DFT (PBEsol) predicts that lanthanum lutetium scandium oxide (La₂LuScO₆) (space group #156) (remark: doubtful: the cell and its end members may not have kept one structure) has a LaLuO₃–LaScO₃ mixing energy (P3m1 endmembers as reference) of 3.013 meV/atom.